- WSi2 (I4/mmm), P migration by the interstitial mechanism, on the way P takes a site of Si and pushes that atom out: RPBE on rescaled r²SCAN geometries (remark: not checked against measurements; reaching this path from the most stable site may cost more) diffusion barrier along [001] without ZPE correction 0.96 eV, migration energy Em along [001] including r2SCAN ZPE 0.94 eV
- tetragonal N5 Ta4 (#87), diffusion of interstitial B: DFT (r2SCAN) (remark: not checked against measurements; one hop wasn't confirmed by a DFT saddle, so a barrier may be higher; a lower path may have been missed) diffusion barrier along [001] without ZPE correction 2.18 eV, ZPE-corrected diffusion barrier along [001] 2.17 eV
- Ta (P42/mnm), He migration by the interstitial mechanism: DFT (r2SCAN) (remark: not checked against measurements) diffusion barrier along [001] without ZPE correction 0.50 eV, ZPE-corrected diffusion barrier along [001] 0.47 eV
- orthorhombic titanium disilicide (TiSi₂) (#63), diffusion of interstitial He: RPBE on rescaled r²SCAN geometries (remark: not checked against measurements; reaching this path from the most stable site may cost more) diffusion barrier along [001] without ZPE correction 0.84 eV, migration energy Em along [001] including r2SCAN ZPE 0.79 eV
- hexagonal vanadium disilicide (VSi₂) (#180), diffusion of interstitial He: RPBE on rescaled r²SCAN geometries (remark: not checked against measurements; reaching this path from the most stable site may cost more) diffusion barrier along [001] without ZPE correction 0.08 eV, migration energy Em along [001] including r2SCAN ZPE 0.06 eV
- MoSi2 (I4/mmm), B migration by the interstitial mechanism: DFT (r2SCAN) (remark: not checked against measurements) diffusion barrier along [001] without ZPE correction 2.41 eV, ZPE-corrected diffusion barrier along [001] 2.38 eV
- hexagonal niobium disilicide (NbSi₂) (#180), diffusion of interstitial P, path involves Si kick-out, forming P_Si: DFT (r2SCAN) (remark: not checked against measurements) diffusion barrier along [001] without ZPE correction 0.81 eV, ZPE-corrected diffusion barrier along [001] 0.78 eV